| compound | symmetry | functional | result |
|---|---|---|---|
| monoclinic TaAlO$_{4}$ | P2/c, #13 | r2SCAN, averaged at 300 K | average hole effective mass 2.03 m_e |
| rhombohedral MgCN$_{2}$ | R-3m, #166 | HSE | net spin moment 0.00 μ_B/atom |
| triclinic Na$_{2}$Te$_{4}$O$_{9}$ | P-1, #2 | strained cells' levels (r2SCAN, without spin-orbit coupling) | hole deformation potential 0.6 eV |
| BiCO2I3 | P4/mmm | r2SCAN+D4 | density 4.57 g/cm3 |
| tetragonal MoNa$_{2}$Se$_{4}$ | I-42m, #121 | r²SCAN | m$_{h}$* along the heaviest direction 0.98 m_e; splitting between the top two valence bands at the VBM 0.00 eV; minimum energy separation to the next conduction band for states near the CBM 0.23 eV; closest approach in energy of the top valence band to the next lower band around the VBM 0.00 eV; average effective mass of the heavier carrier 0.93 m_e |
| monoclinic Ca$_{2}$BaPN | Cc, #9 | r²SCAN | formation energy -1.10 eV per atom |
| hexagonal RhGaO$_{3}$ | P6$_{3}$/mmc, #194 | r²SCAN | density 7.05 g/cm3; cohesive energy E$_{c}$ 4.86 eV per atom |
| 2H-MoTe2 | P63/mmc | r2SCAN+D4 | closest approach in energy of the top valence band to the next lower band around the VBM 0.07 eV; minimum eigenvalue of the hole effective-mass tensor 1.18 m_e; m$_{h}$* along the heaviest direction 1.79 m_e; splitting between the top two valence bands at the VBM 0.53 eV; mean in-plane effective mass of holes m$_{h}$* 1.18 m_e |
| trigonal SnInBaH | P3m1, #156 | r²SCAN | net spin moment 0.00 μ_B/atom |
| monoclinic MgLu$_{2}$Se$_{4}$ | P2/m, #10 | r2SCAN+rVV10 | formation energy -1.88 eV per atom |
| BaAg2Bi2 | P4/nmm | r2SCAN, from the Fermi surface | direction-averaged plasma frequency 3.94 eV |
| LuOI | P4/nmm | r2SCAN+D4 | net spin moment 0.00 μ_B/atom |
| orthorhombic HfK$_{2}$P$_{2}$ | Ibam, #72 | DD-r2SCANH with spin-orbit coupling | computed band gap 2.07 eV |
| Cu3Au-type Zn$_{3}$Mn | - | r²SCAN | planar-surface α$_{s}$ 38 %; plasmonic figure of merit −ε′/ε″ at 532 nm 0.15; power reflection coefficient at 532 nm 60 %; luminous transmittance in daylight (10 nm film) 16 %; polarization contrast in reflectance at 532 nm 1 points |
| monoclinic SbOBr | C2/c, #15 | r2SCAN+D4 | formation energy -1.11 eV per atom |
| cubic Be$_{7}$B | Fm-3m, #225 | r²SCAN | formation energy 0.24 eV per atom |